[GGA-PBE] MAX-phase Ta2GaC: electronic DOS in a window of about ±0.2 eV centered on the Fermi energy = 0.396 states/eV per atom
[HSE06@PBE] 1T-SnSe2 [P-3m1], +1.5% shear strain between [1-100] and [11-20]: calculated Eg = 0.85 eV; vs experiment: unstrained SnSe2 (CdI2 type (C6), P-3m1): band gap = 1.0 eV (indirect)
[GGA-PBEsol] α-LiFeO2-type LiInO2, +2.4% biaxial strain in the (001) plane: εzz (z normal to the (001) plane) = -3.255 %
[PET-OMat-S (machine-learned potential)] CsKBr2 [P-3m1], -0.75% biaxial strain in the (0001) plane: strain energy = 0.335 meV/atom, average in-plane stress (σxx + σyy)/2 (tensile > 0) = -0.164 GPa